First-principles data

PS₂Sc₃ (Immm, No. 71)
functional: DFT-r2SCAN
polarization contrast in reflectance at 633 nm: 3 points
imaginary part of the interband dielectric function averaged over 800–2500 nm: 6.3
average 700–1350 nm optical absorption per particle volume for a small spherical nanoparticle in water: 23.3 μm² per μm³
average 400–700 nm optical absorption per particle volume for a small spherical nanoparticle in water: 18.0 μm² per μm³

BaLaO₆Sn₂ (R32, No. 155)
functional: r²SCAN+rVV10
polarization contrast in reflectance at 633 nm: 1 points
imaginary part of the interband dielectric function averaged over 800–2500 nm: 1.2
average 700–1350 nm optical absorption per particle volume for a small spherical nanoparticle in water: 33.1 μm² per μm³
average 400–700 nm optical absorption per particle volume for a small spherical nanoparticle in water: 3.2 μm² per μm³

In₅O₁₂Sn₂Zn (I2₁2₁2₁, No. 24)
functional: DFT-r2SCAN
polarization contrast in reflectance at 633 nm: 0 points
imaginary part of the interband dielectric function averaged over 800–2500 nm: 0.6
average 700–1350 nm optical absorption per particle volume for a small spherical nanoparticle in water: 27.4 μm² per μm³
average 400–700 nm optical absorption per particle volume for a small spherical nanoparticle in water: 0.8 μm² per μm³

K₄NbO₄ (P4̄2₁c, No. 114), wavelength: 633, thickness: 10
functional: DFT-r2SCAN
polarization contrast in reflectance at 633 nm: 8 points
average 400–700 nm optical absorption per particle volume for a small spherical nanoparticle in water: 5.9 μm² per μm³
average 700–1350 nm optical absorption per particle volume for a small spherical nanoparticle in water: 17.1 μm² per μm³
imaginary part of the interband dielectric function averaged over 800–2500 nm: 1.8

B₆Be₁₂Si (Cm, No. 8), wavelength: 633, thickness: 10
functional: DFT-PBEsol
polarization contrast in reflectance at 633 nm: 15 points
color coordinate difference a* − b*: 50

Rb11Ag3O5 (C2/m)
functional: r²SCAN+rVV10
polarization contrast in reflectance at 633 nm: 8 points

Al₃C₃Zr (P6₃/mmc, No. 194)
functional: DFT-r2SCAN
polarization contrast in reflectance at 633 nm: 21 points
imaginary part of the interband dielectric function averaged over 800–2500 nm: 0.2
average 700–1350 nm optical absorption per particle volume for a small spherical nanoparticle in water: 17.4 μm² per μm³
average 400–700 nm optical absorption per particle volume for a small spherical nanoparticle in water: 8.9 μm² per μm³

MoO₆Sr₂V (P4/mmm, No. 123)
functional: DFT-r2SCAN
polarization contrast in reflectance at 633 nm: 2 points
imaginary part of the interband dielectric function averaged over 800–2500 nm: 4.6
average 700–1350 nm optical absorption per particle volume for a small spherical nanoparticle in water: 30.0 μm² per μm³
average 400–700 nm optical absorption per particle volume for a small spherical nanoparticle in water: 14.2 μm² per μm³

Ca₄LaO₅ (I4/m, No. 87)
functional: DFT-r2SCAN
polarization contrast in reflectance at 633 nm: 1 points
imaginary part of the interband dielectric function averaged over 800–2500 nm: 0.6
average 700–1350 nm optical absorption per particle volume for a small spherical nanoparticle in water: 43.3 μm² per μm³
average 400–700 nm optical absorption per particle volume for a small spherical nanoparticle in water: 3.9 μm² per μm³

Mg3NbN3F (Pmmm)
functional: DFT-r2SCAN
polarization contrast in reflectance at 633 nm: 11 points
imaginary part of the interband dielectric function averaged over 800–2500 nm: 8.0
average 700–1350 nm optical absorption per particle volume for a small spherical nanoparticle in water: 23.6 μm² per μm³
average 400–700 nm optical absorption per particle volume for a small spherical nanoparticle in water: 3.3 μm² per μm³

Mg₃N₁₆Zr₁₂ (R3̄m, No. 166)
functional: DFT-r2SCAN
polarization contrast in reflectance at 633 nm: 5 points
imaginary part of the interband dielectric function averaged over 800–2500 nm: 1.5
average 700–1350 nm optical absorption per particle volume for a small spherical nanoparticle in water: 31.8 μm² per μm³
average 400–700 nm optical absorption per particle volume for a small spherical nanoparticle in water: 12.1 μm² per μm³

Ca₈Pd (Fm3̄m, No. 225)
functional: DFT-r2SCAN
polarization contrast in reflectance at 633 nm: 0 points
imaginary part of the interband dielectric function averaged over 800–2500 nm: 23.3
average 700–1350 nm optical absorption per particle volume for a small spherical nanoparticle in water: 5.1 μm² per μm³
average 400–700 nm optical absorption per particle volume for a small spherical nanoparticle in water: 79.0 μm² per μm³

Li3MgHf8Zr4N16 (Fmm2)
functional: DFT-r2SCAN
polarization contrast in reflectance at 633 nm: 35 points
imaginary part of the interband dielectric function averaged over 800–2500 nm: 7.4
average 700–1350 nm optical absorption per particle volume for a small spherical nanoparticle in water: 19.6 μm² per μm³
average 400–700 nm optical absorption per particle volume for a small spherical nanoparticle in water: 13.4 μm² per μm³

BC₂Li₃ (C2/m, No. 12)
functional: DFT-r2SCAN
polarization contrast in reflectance at 633 nm: 22 points

Hf₂LuMgN₄ (I4̄m2, No. 119)
functional: DFT-r2SCAN
polarization contrast in reflectance at 633 nm: 5 points
imaginary part of the interband dielectric function averaged over 800–2500 nm: 2.5
average 700–1350 nm optical absorption per particle volume for a small spherical nanoparticle in water: 33.2 μm² per μm³
average 400–700 nm optical absorption per particle volume for a small spherical nanoparticle in water: 5.6 μm² per μm³

BaCu₂LaO₆ (Fm3̄m, No. 225)
functional: DFT-r2SCAN
polarization contrast in reflectance at 633 nm: 0 points
imaginary part of the interband dielectric function averaged over 800–2500 nm: 15.8
average 700–1350 nm optical absorption per particle volume for a small spherical nanoparticle in water: 9.3 μm² per μm³
average 400–700 nm optical absorption per particle volume for a small spherical nanoparticle in water: 64.0 μm² per μm³